a-Ga-Zn-O (cation ratio Ga:Zn = 1:2), Zn atom (bonded to 4 O; 3.97 Å from the defect) at an O vacancy with one H 3.9 Å away (charge -1; as H on metal; the missing O was bonded to 4 Zn; the metals nearest to the vacant site are Zn at 1.6 Å, Zn at 1.8 Å, Zn at 1.9 Å, Zn at 2.1 Å and Zn at 2.9 Å) | LAK on r2SCAN geometries (remark: such values missed their lab check; a learned potential made the glass; it may ionize in a larger cell; metals trap two of the electrons, and in HSE06 such forms are almost never as stable as charge +1) | quadrupole coupling C_Q of ⁶⁷Zn: 22.8 MHz
a-In-Zn-O (cation ratio In:Zn = 1:3), Zn atom (bonded to 4 O; 2.45 Å from the defect) at interstitial H (charge +1; as a hydroxyl; nearest metals Zn at 2.4 Å, Zn at 2.5 Å, In at 2.6 Å, In at 2.7 Å and In at 2.7 Å) | HSE06 on r2SCAN geometries (remark: such values missed their lab check; a learned potential made the glass) | quadrupole coupling C_Q of ⁶⁷Zn: 19.7 MHz
a-In-Zn-O (cation ratio In:Zn = 1:5), Zn atom (bonded to 4 O at 1.96 to 2.03 Å), pristine structure from quench run 3 | r2SCAN with semicore states (remark: such values missed their lab check; a learned potential made the glass) | quadrupole coupling C_Q of ⁶⁷Zn: 11.5 MHz
amorphous In-Zn oxide (In:Zn = 1:2), Zn atom (bonded to 5 O at 1.97 to 2.35 Å), defect-free, quenched sample 3 | r2SCAN with semicore states (remark: such values missed their lab check; a learned potential made the glass) | quadrupole coupling C_Q of ⁶⁷Zn: 26.2 MHz
a-Ga-Zn-O (cation ratio Ga:Zn = 1:5), Zn atom (bonded to 4 O; 3.13 Å from the defect) at interstitial H (charge +1; as a hydroxyl; nearest metals Zn at 2.4 Å, Zn at 2.6 Å, Zn at 3.1 Å, Ga at 3.1 Å and Zn at 3.1 Å) | DFT (r2SCAN) (remark: such values missed their lab check; a learned potential made the glass) | quadrupole coupling C_Q of ⁶⁷Zn: 22.8 MHz | field-gradient asymmetry η: 0.79
amorphous Ga-Zn oxide (Ga:Zn = 1:1), Zn atom (bonded to 5 O; 3.53 Å from the defect) at interstitial H (charge -1; as H on metal; nearest metals Zn at 1.6 Å, Zn at 1.8 Å, Ga at 3.1 Å, Ga at 3.2 Å and Zn at 3.3 Å) | LAK on r2SCAN geometries (remark: such values missed their lab check; a learned potential made the glass; usually not the lowest form at this charge) | quadrupole coupling C_Q of ⁶⁷Zn: 17.7 MHz